Simulation summary

RPBE//rev-vdW-DF2 predicts that C6H6/Mo(110) (slab cell with a surface area of 1.12 nm²) (remark: not checked against measurements; a forced packing, past saturation) has an E_ads per adsorbate at 3.6 nm⁻² (average, negative = bound) of 0.28 eV.
RPBE//rev-vdW-DF2 gives C6H6/Ru(0001) (slab cell with a surface area of 1.02 nm²) (remark: not checked against measurements) an E_ads per adsorbate at 1.0 nm⁻² (average, negative = bound) of -0.64 eV, an E_ads per adsorbate at 2.0 nm⁻² (average, negative = bound) of -0.37 eV and an E_ads per adsorbate at 2.9 nm⁻² (average, negative = bound) of 0.19 eV.
RPBE//rev-vdW-DF2 predicts that an adlayer of cod on Rh(111) (1.01 nm² cell, cod: 1,5-cyclooctadiene) (remark: not checked against measurements; a forced packing, past saturation) has an E_ads per adsorbate at 4.0 nm⁻² (average, negative = bound) of 1.22 eV.
rev-vdW-DF2 gives an overlayer of NH3 on the Si-terminated hexagonal MoSi2(10-11) surface (slab cell with a surface area of 1.07 nm²) (remark: not checked against measurements; at best metastable in rev-vdW-DF2) an E_ads per adsorbate at 3.7 nm⁻² (average, negative = bound) of -0.49 eV.